First-principles data

Calculations on a 2D sheet of MoReS4 with RPBE yield a work function φ of 4.4 eV.
With RPBE, we obtain for trigonal AgCuIn (space group P3m1, No. 156) a heat of formation of 0.1 eV atom⁻¹.